Within r2SCAN+rVV10, FrKPo4 (P4/mmm) is found to have an absorption cross section per unit volume of a small sphere in water from 400 to 700 nm of 57 μm²/μm³ and an absorption cross section per unit volume of a small sphere in water from 700 to 1350 nm of 0.39 μm²/μm³.
Rb3Sn2I5Br2 (I4/mmm) was studied in r2SCAN+rVV10, where its mean net atomic charge of Rb from Bader analysis equals 0.88 e, its mean net atomic charge of Sn from Bader analysis equals 1.01 e, its mean net atomic charge of I from Bader analysis equals -0.64 e and its mean net atomic charge of Br from Bader analysis equals -0.74 e.